Relaxed structures from a DFT study of these cases:
- a Si dangling bond (backed by two Si and one O) with added NH2 near the interface of SiO2 on Si0.75Ge0.25(001) strained to Si
- a Si dangling bond (backed by two Si and one O) near the interface of SiO2 on Si0.75Ge0.25(001) strained to Si

They can include metastable forms and reference structures, such as a clean host or a free molecule. Learned potentials proposed many of the starting structures, and made any amorphous part.

A periodic cell (Ge20H7NO69Si113), relaxed in r2SCAN:
210
Lattice="10.8886 0 0 0 10.8886 0 0.5327 0.1803 30.2467" pbc="T T T"
O 2.841 8.216 0.147
O 8.342 2.725 0.234
Si 4.454 4.125 0.574
Si 1.684 7.12 0.581
Si 3.949 9.344 0.63
Si 1.131 1.18 0.729
Si 9.125 9.068 0.749
Si 7.28 1.569 0.758
Si 9.431 3.817 0.834
Si 7.43 7.371 0.788
Si 2.835 5.408 1.806
Si 2.796 0.036 1.955
Si 5.679 2.758 2.025
Si 8.294 5.519 1.993
Si 0.092 8.182 1.958
Si 5.573 8.22 1.955
Si 8.304 10.844 2.089
Si 10.91 2.623 2.183
Si 4.197 1.401 3.3
Si 1.512 4.072 3.295
Si 4.197 6.776 3.251
Si 1.46 9.54 3.338
Si 6.974 4.138 3.401
Si 9.698 6.798 3.377
Si 6.855 9.562 3.41
Si 9.598 1.283 3.527
Si 2.877 2.762 4.698
Ge 5.52 5.447 4.742
Si 2.857 8.162 4.651
Si 8.299 8.19 4.707
Ge 5.496 0.029 4.777
Si 8.29 2.751 4.786
Ge 0.144 5.403 4.75
Ge 0.122 10.822 4.834
Ge 1.52 1.396 6.141
Ge 1.528 6.828 6.131
Ge 6.942 6.839 6.137
Si 4.149 9.497 6.128
Ge 6.914 1.406 6.181
Si 4.181 4.079 6.155
Si 9.66 4.054 6.17
Si 9.607 9.48 6.189
Si 2.861 5.444 7.542
Si 8.302 5.429 7.514
Si 5.54 8.193 7.519
Si 10.999 8.153 7.53
Si 2.842 10.872 7.524
Si 8.285 10.884 7.545
Si 11.011 2.721 7.551
Si 5.539 2.759 7.552
Si 4.178 1.379 8.871
Si 9.634 1.368 8.913
Si 1.506 4.065 8.893
Si 6.947 4.085 8.896
Si 4.202 6.83 8.905
Si 9.646 6.79 8.88
Si 1.475 9.514 8.884
Si 6.91 9.532 8.893
Si 8.29 8.161 10.221
Si 2.875 2.737 10.272
Si 8.297 2.746 10.29
Ge 5.571 5.44 10.289
Ge 10.998 5.402 10.271
Si 2.848 8.2 10.272
Ge 5.52 10.909 10.269
Ge 10.991 10.859 10.294
Si 9.593 9.472 11.646
Ge 1.527 1.37 11.683
Ge 6.889 1.415 11.701
Si 4.216 4.068 11.692
Si 9.651 4.063 11.705
Ge 1.512 6.791 11.67
Ge 6.972 6.831 11.7
Si 4.162 9.566 11.683
Si 10.936 8.102 13.007
Si 5.552 8.236 13
Si 8.222 10.823 12.988
Si 11.033 2.718 13.052
Si 2.909 5.433 13.068
Si 8.331 5.43 13.099
Si 2.855 10.903 13.137
Si 5.535 2.782 13.161
Si 9.6 1.289 14.257
Si 1.417 9.429 14.319
Si 1.552 4.059 14.41
Si 4.263 6.888 14.376
Si 6.878 9.527 14.431
Si 6.973 4.134 14.507
Si 9.648 6.799 14.499
Si 4.182 1.42 14.561
Si 10.895 10.751 15.59
Si 8.37 2.652 15.711
Si 2.802 8.16 15.71
Ge 11.09 5.413 15.823
Ge 5.766 5.741 15.845
Si 8.276 8.22 15.803
Si 3.022 2.974 15.945
Ge 5.578 10.92 15.906
O 1.074 0.888 16.297
Si 10.078 3.617 16.986
Si 4.203 4.604 17.084
Si 1.811 6.578 17.134
Si 3.961 9.614 17.101
Si 9.418 9.757 17.102
Si 7.295 1.161 17.161
Si 0.812 2.003 17.445
O 2.318 2.624 17.447
Ge 6.948 7.176 17.497
O 3.025 5.606 17.658
O 8.368 10.906 17.656
H 3.034 10.537 17.814
O 5.014 3.973 18.347
H 9.661 3.985 18.351
O 9.992 8.97 18.426
O 6.795 2.003 18.469
O 1.103 7.218 18.454
Si 5.363 8.573 18.604
O 11.205 1.203 18.763
Si 6.319 3.412 19.109
O 7.553 4.473 19.126
O 9.59 6.426 19.212
Si 10.631 7.682 19.185
Si 8.01 6.023 19.386
O 5.974 9.864 19.443
O 4.792 7.544 19.759
Si 10.931 1.253 20.353
O 5.848 3.155 20.619
O 9.344 1.208 20.727
O 11.038 8.158 20.678
O 0.691 2.629 20.867
Si 5.659 10.44 20.93
O 4.661 0.819 20.956
O 7.737 6.289 20.98
O 0.708 10.798 20.985
O 3.266 2.99 21.264
Si 4.582 7.706 21.362
Si 4.726 2.357 21.459
O 1.601 5.005 21.595
Si 10.935 9.463 21.63
O 7.046 10.934 21.571
O 3.049 7.312 21.693
Si 1.782 3.385 21.779
O 4.941 9.239 21.76
Si 8.601 0.291 21.853
O 9.356 9.747 21.884
O 5.532 6.723 22.212
Si 7.009 6.112 22.423
Si 2.345 6.111 22.513
O 6.938 4.566 22.921
O 5.238 2.479 22.992
O 0.786 9.188 23.032
O 8.745 1.012 23.284
O 1.483 2.891 23.286
O 3.501 5.285 23.294
O 1.371 6.718 23.642
O 7.733 6.966 23.595
Si 6.178 3.475 23.86
H 1.867 3.359 24.035
Si 0.686 8.072 24.193
O 10.047 7.73 24.502
O 7.202 2.567 24.721
Si 8.128 1.235 24.754
Si 3.891 5.153 24.845
O 5.239 4.277 24.911
Si 8.607 7.197 24.935
O 7.263 10.804 25.18
O 2.611 4.373 25.489
O 4.116 6.595 25.523
O 1.386 8.613 25.529
O 8.739 5.774 25.722
O 9.377 1.482 25.754
O 7.981 8.336 25.913
O 5.473 8.858 25.942
Si 6.934 9.55 26.162
H 2.828 10.597 26.156
O 0.835 2.67 26.473
Si 4.6 7.669 26.635
Si 2.163 9.409 26.703
Si 2.096 3.619 26.824
Si 10.213 2.22 26.922
Si 9.068 5.199 27.203
O 3.365 2.744 27.32
O 9.423 3.609 27.262
O 3.293 8.375 27.288
O 5.582 4.167 27.608
O 5.49 6.847 27.727
O 6.975 10.147 27.674
O 10.341 6.048 27.772
O 1.114 9.899 27.841
O 5.475 1.449 27.921
O 1.749 4.747 27.924
O 10.357 1.114 28.112
Si 4.758 2.878 28.132
O 7.77 5.477 28.122
Si 6.174 5.502 28.329
Si 6.208 0.231 28.716
Si 0.644 5.578 28.768
Si 10.985 10.68 28.835
H 2.432 1.892 28.875
O 9.841 9.662 29.386
O 1.435 6.801 29.464
O 5.119 10.24 29.537
N 1.917 2.342 29.617
H 7.684 7.357 29.596
O 7.269 0.937 29.697
O 4.489 3.182 29.71
H 2.298 3.263 29.753
O 10.856 4.627 29.873
O 5.838 5.403 29.921
O 0.858 11.019 30.234

A periodic cell (Ge20H7NO69Si113), relaxed in r2SCAN:
210
Lattice="10.8886 0 0 0 10.8886 0 0.5327 0.1803 30.2467" pbc="T T T"
O 2.83 8.224 0.139
O 8.304 2.742 0.242
Si 4.455 4.062 0.559
Si 1.686 7.113 0.577
Si 3.941 9.36 0.606
Si 1.193 1.275 0.815
Si 7.253 1.574 0.767
Si 7.448 7.404 0.776
Si 9.16 9.109 0.76
Si 9.385 3.83 0.86
Si 2.823 5.368 1.771
Si 5.564 8.227 1.936
Si 2.825 0.059 1.972
Si 8.284 5.552 2.009
Si 0.111 8.195 1.966
Si 5.683 2.767 2.064
Si 8.289 10.856 2.099
Si 10.838 2.616 2.245
Si 4.176 6.767 3.221
Si 4.207 1.413 3.334
Si 1.485 4.073 3.294
Si 1.466 9.563 3.342
Si 6.969 4.161 3.423
Si 9.701 6.818 3.388
Si 6.84 9.562 3.408
Si 9.54 1.287 3.577
Si 2.856 8.168 4.642
Si 2.858 2.774 4.704
Ge 5.499 5.467 4.743
Si 8.289 8.201 4.712
Ge 5.498 0.031 4.795
Si 8.26 2.771 4.827
Ge 0.142 5.415 4.759
Ge 0.11 10.832 4.84
Ge 1.508 1.405 6.148
Ge 1.524 6.844 6.134
Ge 6.931 6.848 6.14
Si 4.142 9.497 6.133
Ge 6.894 1.415 6.21
Si 4.167 4.091 6.159
Si 9.655 4.07 6.184
Si 9.598 9.489 6.196
Si 8.291 5.44 7.521
Si 2.852 5.456 7.547
Si 5.534 8.2 7.528
Si 10.99 8.162 7.535
Si 2.832 10.876 7.526
Si 11.004 2.731 7.561
Si 5.516 2.77 7.566
Si 8.28 10.894 7.556
Si 4.162 1.384 8.879
Si 9.628 1.377 8.922
Si 1.5 4.075 8.899
Si 6.936 4.092 8.902
Si 4.195 6.837 8.912
Si 9.637 6.799 8.885
Si 1.466 9.522 8.889
Si 6.903 9.539 8.9
Si 8.283 8.168 10.226
Si 2.864 2.744 10.28
Si 8.287 2.754 10.295
Ge 5.562 5.446 10.296
Ge 10.989 5.409 10.275
Si 2.84 8.207 10.276
Ge 5.511 10.917 10.273
Ge 10.985 10.866 10.3
Ge 1.519 1.376 11.69
Ge 6.881 1.421 11.705
Si 4.209 4.072 11.697
Si 9.644 4.068 11.71
Ge 1.504 6.797 11.674
Ge 6.967 6.836 11.703
Si 9.587 9.478 11.651
Si 4.155 9.572 11.687
Si 10.93 8.107 13.011
Si 5.547 8.242 13.002
Si 8.215 10.829 12.991
Si 11.025 2.723 13.057
Si 2.901 5.437 13.071
Si 8.325 5.435 13.103
Si 2.849 10.908 13.141
Si 5.528 2.786 13.165
Si 9.595 1.292 14.261
Si 1.412 9.433 14.321
Si 1.546 4.062 14.413
Si 4.259 6.891 14.375
Si 6.872 9.532 14.433
Si 6.968 4.136 14.509
Si 9.643 6.803 14.502
Si 4.177 1.423 14.565
Si 10.89 10.754 15.592
Si 8.365 2.655 15.713
Si 2.801 8.165 15.708
Ge 11.084 5.415 15.825
Ge 5.761 5.743 15.843
Si 8.271 8.225 15.804
Si 3.018 2.978 15.947
Ge 5.573 10.922 15.91
O 1.07 0.891 16.3
Si 10.073 3.618 16.989
Si 4.201 4.606 17.084
Si 1.811 6.58 17.127
Si 3.957 9.615 17.105
Si 9.414 9.759 17.104
Si 7.291 1.163 17.161
Si 0.808 2.006 17.447
O 2.314 2.627 17.45
Ge 6.941 7.179 17.493
O 3.022 5.609 17.657
O 8.364 10.908 17.659
H 3.029 10.537 17.818
O 5.009 3.977 18.351
H 9.653 3.981 18.355
O 1.106 7.226 18.445
O 9.988 8.973 18.428
O 6.791 2.005 18.467
Si 5.355 8.568 18.608
O 11.205 1.207 18.768
Si 6.313 3.411 19.11
O 7.545 4.475 19.134
O 9.593 6.419 19.185
Si 10.63 7.677 19.174
Si 8.011 6.026 19.369
O 5.968 9.852 19.456
O 4.778 7.534 19.756
Si 10.933 1.235 20.356
O 5.842 3.139 20.617
O 9.345 1.181 20.729
O 11.037 8.135 20.672
O 0.688 2.603 20.895
O 4.672 0.795 20.995
O 7.751 6.318 20.96
Si 5.665 10.413 20.951
O 0.714 10.775 20.973
O 3.269 2.959 21.286
Si 4.581 7.676 21.362
Si 4.735 2.341 21.475
O 1.607 4.977 21.604
Si 10.947 9.44 21.624
O 7.056 10.9 21.589
O 3.052 7.283 21.706
Si 1.785 3.358 21.798
O 4.953 9.204 21.775
Si 8.611 0.264 21.859
O 9.37 9.723 21.893
O 5.531 6.673 22.192
Si 7.026 6.106 22.398
Si 2.347 6.081 22.526
O 7.003 4.551 22.875
O 5.263 2.491 23.001
O 0.813 9.164 23.017
O 8.762 0.988 23.288
O 1.488 2.874 23.31
O 3.495 5.251 23.313
O 7.722 6.971 23.579
O 1.367 6.688 23.65
Si 6.232 3.487 23.837
H 1.92 3.312 24.05
Si 0.691 8.053 24.181
O 10.044 7.727 24.469
O 7.244 2.575 24.709
Si 8.148 1.23 24.755
Si 3.946 5.156 24.85
O 5.328 4.336 24.879
Si 8.606 7.201 24.912
O 7.272 10.814 25.199
O 2.729 4.329 25.549
O 4.13 6.617 25.499
O 1.381 8.591 25.521
O 8.736 5.781 25.702
O 9.4 1.47 25.753
O 7.992 8.338 25.897
O 5.486 8.872 25.951
H 2.841 10.582 26.084
Si 6.952 9.55 26.17
O 0.861 2.679 26.429
Si 4.604 7.681 26.627
Si 2.17 9.416 26.667
Si 10.24 2.244 26.89
Si 2.118 3.603 26.851
O 9.447 3.629 27.224
Si 9.048 5.207 27.185
O 3.293 8.386 27.272
O 3.313 2.695 27.469
O 5.511 4.167 27.56
O 5.478 6.843 27.719
O 7.016 10.114 27.695
O 5.527 1.409 27.799
O 10.293 6.077 27.789
O 1.12 9.933 27.789
O 1.68 4.728 27.921
O 10.419 1.195 28.122
Si 4.803 2.818 28.109
O 7.732 5.437 28.09
Si 6.136 5.479 28.305
Si 6.216 0.224 28.69
Si 0.602 5.595 28.767
Si 11.071 10.757 28.821
H 2.682 2.663 29.28
O 9.934 9.766 29.427
O 1.407 6.802 29.467
O 5.1 10.257 29.505
H 7.716 7.346 29.586
O 7.236 0.957 29.697
O 4.722 3.018 29.715
H 1.389 3.431 29.947
O 10.808 4.621 29.866
O 5.798 5.37 29.893
O 1.044 0.287 30.123
N 2.15 2.794 30.116

A periodic cell (Ge20H7NO69Si113), relaxed in r2SCAN:
210
Lattice="10.8886 0 0 0 10.8886 0 0.5327 0.1803 30.2467" pbc="T T T"
O 2.842 8.215 0.147
O 8.343 2.724 0.234
Si 4.455 4.125 0.573
Si 1.685 7.12 0.58
Si 3.95 9.344 0.629
Si 1.132 1.18 0.728
Si 9.126 9.068 0.749
Si 7.281 1.569 0.758
Si 9.432 3.817 0.834
Si 7.432 7.371 0.788
Si 2.836 5.408 1.805
Si 2.797 0.035 1.955
Si 5.679 2.758 2.025
Si 8.295 5.518 1.993
Si 0.093 8.182 1.957
Si 5.574 8.22 1.955
Si 8.305 10.844 2.089
Si 10.911 2.623 2.183
Si 4.198 1.401 3.3
Si 1.513 4.072 3.295
Si 4.197 6.776 3.25
Si 1.46 9.539 3.338
Si 6.974 4.138 3.401
Si 9.698 6.798 3.377
Si 6.856 9.562 3.41
Si 9.599 1.283 3.527
Si 2.877 2.762 4.698
Ge 0.145 5.402 4.75
Ge 5.52 5.447 4.742
Si 2.857 8.162 4.651
Si 8.299 8.19 4.707
Ge 5.497 0.029 4.777
Si 8.29 2.751 4.786
Ge 0.122 10.822 4.833
Ge 1.52 1.396 6.141
Ge 1.528 6.828 6.131
Ge 6.943 6.839 6.137
Si 4.149 9.497 6.128
Ge 6.914 1.406 6.181
Si 4.182 4.079 6.155
Si 9.66 4.054 6.17
Si 9.607 9.48 6.189
Si 2.861 5.444 7.542
Si 8.302 5.429 7.514
Si 5.54 8.193 7.519
Si 10.999 8.153 7.53
Si 2.842 10.872 7.524
Si 8.285 10.884 7.545
Si 11.012 2.721 7.551
Si 5.538 2.759 7.552
Si 4.178 1.379 8.871
Si 9.634 1.368 8.913
Si 1.506 4.065 8.893
Si 6.947 4.085 8.896
Si 4.202 6.83 8.905
Si 9.646 6.79 8.88
Si 1.475 9.514 8.884
Si 6.91 9.531 8.893
Si 8.29 8.161 10.221
Si 2.875 2.737 10.272
Si 8.297 2.746 10.29
Ge 5.571 5.44 10.289
Ge 10.998 5.402 10.271
Si 2.848 8.2 10.272
Ge 5.52 10.909 10.269
Ge 10.991 10.859 10.294
Si 9.593 9.472 11.646
Ge 1.527 1.37 11.683
Ge 6.888 1.415 11.701
Si 4.216 4.068 11.692
Si 9.651 4.062 11.706
Ge 1.512 6.791 11.67
Ge 6.972 6.83 11.7
Si 4.161 9.566 11.683
Si 10.936 8.102 13.007
Si 5.552 8.236 13
Si 8.222 10.824 12.988
Si 11.033 2.718 13.053
Si 2.909 5.433 13.069
Si 8.331 5.43 13.1
Si 2.855 10.903 13.137
Si 5.535 2.782 13.161
Si 9.601 1.289 14.257
Si 1.417 9.429 14.319
Si 1.552 4.058 14.41
Si 4.263 6.888 14.376
Si 6.878 9.527 14.431
Si 6.973 4.134 14.507
Si 9.648 6.799 14.499
Si 4.182 1.421 14.561
Si 10.895 10.751 15.59
Si 8.37 2.653 15.711
Si 2.803 8.161 15.71
Ge 11.09 5.413 15.823
Ge 5.767 5.742 15.845
Si 8.276 8.22 15.803
Si 3.023 2.975 15.945
Ge 5.578 10.92 15.906
O 1.075 0.888 16.297
Si 10.078 3.617 16.986
Si 4.204 4.604 17.084
Si 1.811 6.578 17.134
Si 3.961 9.614 17.101
Si 9.419 9.757 17.102
Si 7.295 1.161 17.161
Si 0.811 2.003 17.445
O 2.318 2.623 17.447
Ge 6.948 7.177 17.498
O 3.025 5.607 17.658
O 8.368 10.906 17.656
H 3.034 10.537 17.813
O 5.014 3.974 18.348
H 9.66 3.985 18.351
O 9.992 8.971 18.426
O 6.795 2.003 18.469
O 1.103 7.218 18.454
Si 5.364 8.574 18.604
O 11.205 1.202 18.763
Si 6.319 3.413 19.11
O 7.553 4.473 19.127
O 9.59 6.426 19.212
Si 10.631 7.682 19.185
Si 8.01 6.023 19.387
O 5.974 9.864 19.443
O 4.792 7.544 19.758
Si 10.931 1.253 20.353
O 5.849 3.154 20.619
O 9.343 1.207 20.727
O 11.038 8.158 20.679
O 0.691 2.628 20.867
Si 5.66 10.439 20.931
O 4.662 0.818 20.957
O 7.738 6.288 20.98
O 0.709 10.798 20.985
O 3.266 2.989 21.264
Si 4.582 7.705 21.361
Si 4.726 2.357 21.46
O 1.602 5.005 21.593
Si 10.936 9.463 21.631
O 7.047 10.933 21.572
O 3.049 7.312 21.693
Si 1.782 3.385 21.778
O 4.942 9.238 21.76
Si 8.602 0.291 21.853
O 9.357 9.747 21.887
O 5.533 6.721 22.211
Si 7.009 6.111 22.423
Si 2.345 6.11 22.512
O 6.94 4.566 22.921
O 5.238 2.48 22.992
O 0.788 9.188 23.033
O 8.745 1.015 23.284
O 1.483 2.891 23.285
O 3.501 5.284 23.293
O 1.37 6.717 23.642
O 7.732 6.965 23.595
Si 6.178 3.476 23.861
H 1.868 3.358 24.035
Si 0.686 8.07 24.193
O 10.046 7.729 24.499
O 7.202 2.567 24.723
Si 8.128 1.236 24.754
Si 3.891 5.154 24.844
O 5.241 4.28 24.911
Si 8.607 7.197 24.935
O 7.264 10.804 25.18
O 2.612 4.372 25.488
O 4.114 6.597 25.521
O 1.385 8.61 25.531
O 8.74 5.774 25.721
O 9.377 1.483 25.754
O 7.982 8.336 25.913
O 5.474 8.858 25.941
Si 6.935 9.55 26.162
H 2.827 10.596 26.152
O 0.835 2.671 26.473
Si 4.601 7.67 26.634
Si 2.163 9.408 26.702
Si 2.096 3.619 26.824
Si 10.214 2.22 26.922
Si 9.069 5.199 27.202
O 3.366 2.744 27.32
O 9.424 3.609 27.262
O 3.294 8.376 27.287
O 5.584 4.166 27.607
O 5.491 6.846 27.725
O 6.976 10.147 27.674
O 10.342 6.048 27.772
O 1.115 9.9 27.841
O 5.475 1.448 27.92
O 1.749 4.747 27.924
O 10.358 1.114 28.112
Si 4.759 2.877 28.131
O 7.771 5.477 28.122
Si 6.175 5.502 28.328
Si 6.209 0.231 28.715
Si 0.644 5.579 28.768
Si 10.986 10.68 28.834
H 2.432 1.89 28.874
O 9.842 9.662 29.385
O 1.435 6.801 29.463
O 5.12 10.24 29.537
N 1.917 2.341 29.616
H 7.687 7.356 29.596
O 7.27 0.938 29.696
O 4.49 3.181 29.709
H 2.298 3.262 29.75
O 10.856 4.627 29.872
O 5.838 5.403 29.92
O 0.859 11.019 30.234

A periodic cell (Ge20H7NO69Si113), relaxed in r2SCAN:
210
Lattice="10.8886 0 0 0 10.8886 0 0.5327 0.1803 30.2467" pbc="T T T"
O 10.821 0.145 0.091
O 2.859 8.173 0.15
O 8.36 2.69 0.262
Si 1.275 0.938 0.638
Si 4.387 4.179 0.599
Si 1.684 7.098 0.603
Si 3.984 9.269 0.675
Si 7.284 1.545 0.763
Si 9.488 3.758 0.819
Si 7.451 7.306 0.798
Si 9.086 9.047 0.754
Si 2.843 5.44 1.874
Si 0.203 2.576 2.016
Si 5.642 2.735 1.979
Si 8.335 5.458 1.986
Si 0.079 8.165 1.952
Si 5.614 8.163 1.982
Si 2.811 10.78 2.057
Si 8.305 10.821 2.102
Si 4.201 1.368 3.302
Si 1.537 4.043 3.29
Si 4.227 6.763 3.298
Si 9.715 1.274 3.418
Si 6.981 4.084 3.367
Si 9.704 6.766 3.376
Si 1.451 9.444 3.405
Si 6.87 9.539 3.428
Si 2.893 2.736 4.701
Si 8.357 2.709 4.713
Ge 0.157 5.368 4.742
Ge 5.558 5.402 4.744
Si 2.879 8.114 4.706
Si 8.313 8.163 4.713
Ge 0.132 10.805 4.831
Ge 5.506 10.894 4.784
Ge 1.535 1.371 6.142
Ge 6.967 1.382 6.142
Ge 6.961 6.81 6.141
Si 4.162 9.483 6.149
Si 4.208 4.046 6.156
Si 9.667 4.025 6.152
Ge 1.542 6.773 6.151
Si 9.622 9.459 6.187
Si 0.134 2.7 7.543
Si 5.584 2.729 7.531
Si 8.322 5.402 7.511
Si 11.018 8.13 7.527
Si 5.557 8.168 7.523
Si 2.856 10.857 7.536
Si 8.302 10.86 7.542
Si 2.885 5.403 7.554
Si 9.647 1.349 8.91
Si 4.208 1.363 8.863
Si 1.518 4.036 8.896
Si 6.965 4.064 8.894
Si 4.216 6.809 8.908
Si 9.662 6.77 8.876
Si 1.489 9.494 8.886
Si 6.925 9.512 8.893
Si 8.305 8.142 10.218
Si 2.898 2.716 10.268
Si 8.313 2.729 10.289
Ge 5.587 5.421 10.287
Ge 11.015 5.386 10.269
Si 2.862 8.183 10.274
Ge 11.005 10.842 10.293
Ge 5.536 10.891 10.269
Si 9.603 9.459 11.643
Ge 1.543 1.355 11.68
Ge 6.901 1.403 11.701
Si 4.227 4.056 11.691
Si 9.664 4.051 11.705
Ge 1.522 6.778 11.672
Ge 6.984 6.818 11.7
Si 4.173 9.554 11.684
Si 11.05 2.709 13.049
Si 10.946 8.093 13.006
Si 5.564 8.226 13.001
Si 8.234 10.813 12.986
Si 2.921 5.422 13.068
Si 8.344 5.421 13.1
Si 2.867 10.892 13.138
Si 5.547 2.774 13.159
Si 9.611 1.283 14.253
Si 1.423 9.422 14.318
Si 1.561 4.054 14.411
Si 4.27 6.881 14.376
Si 6.887 9.523 14.431
Si 6.981 4.13 14.508
Si 9.656 6.795 14.501
Si 4.192 1.417 14.559
Si 10.903 10.749 15.588
Si 8.38 2.648 15.707
Si 2.805 8.153 15.708
Ge 11.101 5.413 15.824
Ge 5.775 5.743 15.848
Si 8.284 8.219 15.805
Si 3.033 2.973 15.945
Ge 5.588 10.919 15.905
O 1.081 0.887 16.297
Si 10.085 3.618 16.982
Si 4.211 4.606 17.086
Si 1.815 6.578 17.145
Si 3.96 9.617 17.087
Si 9.426 9.76 17.1
Si 7.304 1.164 17.163
Si 0.818 2.006 17.441
O 2.327 2.622 17.447
Ge 6.949 7.189 17.503
O 3.031 5.606 17.665
O 8.375 10.906 17.658
H 3.032 10.542 17.795
O 5.026 3.977 18.347
H 9.663 3.988 18.346
O 10.004 8.978 18.424
O 6.811 2.014 18.469
O 1.107 7.216 18.468
Si 5.356 8.592 18.601
O 11.207 1.213 18.762
Si 6.334 3.424 19.108
O 7.566 4.487 19.126
O 9.592 6.445 19.236
Si 10.639 7.697 19.198
Si 8.01 6.041 19.391
O 5.943 9.902 19.427
O 4.786 7.572 19.764
Si 10.924 1.293 20.349
O 5.863 3.173 20.619
O 9.334 1.255 20.717
O 11.043 8.196 20.686
O 0.681 2.68 20.841
O 4.629 0.867 20.945
Si 5.629 10.488 20.911
O 7.712 6.312 20.977
O 0.695 10.844 21
O 3.258 3.072 21.21
Si 4.702 2.41 21.439
Si 4.564 7.753 21.363
O 7.023 10.983 21.536
O 1.569 5.06 21.617
Si 10.917 9.505 21.634
O 3.029 7.363 21.69
O 4.914 9.292 21.748
Si 8.577 0.33 21.827
Si 1.773 3.437 21.753
O 9.332 9.785 21.858
O 5.521 6.788 22.226
Si 6.99 6.155 22.425
Si 2.321 6.173 22.524
O 6.9 4.612 22.927
O 5.176 2.543 22.984
O 0.746 9.245 23.05
O 8.701 1.042 23.266
O 1.505 2.899 23.25
O 3.489 5.351 23.29
O 7.738 7.002 23.586
O 1.366 6.793 23.667
Si 6.129 3.523 23.857
H 1.882 3.37 24.002
Si 0.665 8.14 24.224
O 10.03 7.785 24.543
Si 8.062 1.256 24.726
O 7.147 2.594 24.703
Si 3.85 5.19 24.845
O 5.207 4.329 24.921
Si 8.583 7.246 24.943
O 7.183 10.829 25.137
O 2.561 4.376 25.429
O 4.03 6.615 25.57
O 1.355 8.705 25.559
O 9.306 1.494 25.736
O 8.715 5.828 25.734
O 7.921 8.383 25.901
O 5.402 8.874 25.951
Si 6.858 9.586 26.138
H 2.745 10.678 26.309
O 0.779 2.68 26.453
Si 4.532 7.695 26.669
Si 2.042 3.641 26.771
Si 2.092 9.456 26.793
Si 10.147 2.243 26.888
O 9.373 3.638 27.229
Si 9.022 5.231 27.21
O 3.294 2.769 27.293
O 3.235 8.411 27.335
O 6.895 10.221 27.634
O 5.5 4.184 27.651
O 10.287 6.066 27.82
O 5.433 6.872 27.752
O 1.701 4.768 27.861
O 1.016 9.879 27.941
O 10.309 1.143 28.081
O 5.37 1.506 28.095
O 7.707 5.484 28.109
Si 4.621 2.94 28.202
Si 6.116 5.52 28.349
H 2.338 1.48 28.551
Si 6.191 0.258 28.752
Si 0.621 5.559 28.763
Si 10.85 10.703 28.868
H 3.644 0.906 29.402
N 2.666 1.122 29.43
O 9.729 9.638 29.379
O 1.421 6.747 29.505
H 7.683 7.322 29.607
O 5.164 10.23 29.617
O 7.324 0.924 29.674
O 4.244 3.353 29.73
O 10.866 4.511 29.796
O 5.818 5.425 29.948
